Computed values

| Formula | Symmetry | Case | Functional | Remark | Result | measured |
|---|---|---|---|---|---|---|
| Al5BN3As3 | Cm | at 3 GPa | PET-OMAD-S (machine-learned potential) | - | volume per atom 14.2 Å³ per atom | - |
| KAgB2H8 | P3m1 | - | PET-MAD-S 1.6 (machine-learned potential) | - | volume per atom 13.3 Å³ per atom | - |
| tetragonal ordered Cs0.5Rb0.5PbI3 | P4/mmm, No. 123 | - | RPBE | - | hole effective mass (harmonic mean over directions) 0.127 m0 | - |
| BiSbSeTe2 | C2/m | -3% biaxial strain in the (100) plane | HSE06 | - | calculated band gap 0.40 eV | - |
| LaYAl2O6 | R32 | +2.4% uniaxial strain along [11-20] | PET-MAD-S 1.6+D3(BJ) (machine-learned potential) | - | uniaxial stress σ (positive in tension) 7.420 GPa | - |
| LiV8GaO16 | P-1 | - | PBE+U | - | net spin moment 0.00 μB per atom | - |
| cubic nickel (Ni) | Fm-3m, No. 225 | - | PBEsol | - | N(E) within ~0.2 eV of EF 1.627 states/eV per atom; average Fermi velocity 2.924 10⁵ m/s; DOS spin polarization near EF -79.27 %; Voigt–Reuss–Hill shear modulus 111.5 GPa; E_Hill 287.7 GPa; elastic stiffness constant C11 320.5 GPa | shear modulus = 75 GPa (fcc), Young's modulus = 205 GPa (bulk), C11 = 248.1 GPa (fcc, 298 K) |
| trigonal Cr2MnP3 | P-3m1, No. 164 | - | SevenNet-0 (machine-learned potential) | doubtful: it relaxed to a cell whose proportions differ from the given one's by over 8%; without LO-TO splitting | highest phonon wavenumber at q = 0 (without LO–TO splitting) 456 cm-1 | - |
| WMoSeTe3 | - | sheet | r2SCAN+rVV10 | doubtful | VBM depth below vacuum 4.93 eV | - |
| tetragonal Ca2CoAg | P4/mmm, No. 123 | +1% isotropic strain within the (001) plane | MACE-MPA-0 (machine-learned potential) | - | strain energy 0.821 meV per atom; mean in-plane normal stress in the tension-positive convention 0.563 GPa | - |
| tetragonal ordered Zr0.5Hf0.5N | P4/mmm, No. 123 | - | PBEsol | - | elastic stiffness constant C13 104.5 GPa; elastic stiffness constant C33 628.5 GPa; elastic stiffness constant C44 123.7 GPa; Poisson's ratio from the Hill-averaged bulk and shear moduli 0.249; aggregate compressional wave velocity VP 6.881 km/s; aggregate shear-wave velocity VS 3.975 km/s | - |
| YAu3 | Pm-3m | - | PET-OMat-S (machine-learned potential) | - | Voigt–Reuss–Hill shear modulus 11.04 GPa; E_Hill 32.06 GPa; elastic stiffness constant C11 135.3 GPa; elastic stiffness constant C12 99.39 GPa; elastic stiffness constant C44 7.89 GPa; Poisson's ratio from the Hill-averaged bulk and shear moduli 0.452 | - |
| simple cubic bismuth | - | input structure in space group P21/m | PBE | - | calculated density 9.856 g/cc; mean nearest-neighbour distance 3.278 Å; lattice parameter a 3.278 Å; shortest Bi nearest-neighbor distance 3.278 Å | Bi (A7, R-3m): density = 9.8 g/cm³ (293 K) |
| trigonal ordered W0.5Mo0.5SeTe | P3m1, No. 156 | -0.8% strain applied along the [1-100] axis | HSE06 | - | calculated band gap 0.83 eV | - |
| tetragonal ordered In0.2Ga0.8Sb | I-4, No. 82 | - | MACE-MPA-0 (machine-learned potential) | - | Voigt–Reuss–Hill shear modulus 23.91 GPa; E_Hill 61.40 GPa; elastic stiffness constant C11 73.31 GPa; elastic stiffness constant C12 30.73 GPa; elastic stiffness constant C13 37.94 GPa; elastic stiffness constant C33 66.85 GPa | - |
| tetragonal TaNi2 | I4/mmm, No. 139 | +0.75% isotropic strain within the (100) plane | PW91 | - | N(E) within ~0.2 eV of EF 0.461 states/eV per atom; average Fermi velocity 4.040 10⁵ m/s | - |